Simulation summary

* Hf diffusion along the Σ5 (310)[001] symmetric tilt grain boundary in fcc Cu: GGA-PBEsol (remark: the same calculation in r2SCAN missed its lab check) energy penalty for substitutional occupancy by Hf relative to its most stable state there 0.00 eV, ΔE(Hf_Cu–V_Cu) vs. the lowest-energy Hf configuration there 0.66 eV, interstitial or interstitialcy Hf defect energy, with the most stable Hf state there as zero 0.26 eV
* hafnium grain-boundary diffusion along the CSL Σ5 (310)[001] symmetric tilt boundary in face-centred cubic rhodium: RPBE (remark: the same calculation in r2SCAN missed its lab check) energy penalty for substitutional occupancy by Hf relative to its most stable state there 0.00 eV, ΔE(Hf_Rh–V_Rh) vs. the lowest-energy Hf configuration there 1.13 eV, interstitial or interstitialcy Hf defect energy, with the most stable Hf state there as zero 0.78 eV